| Crystal | Symmetry | Theory | Mean atomic volume [Å3/atom] |
|---|---|---|---|
| FrAgSnCl6 | P312 | HISS | 35.6 |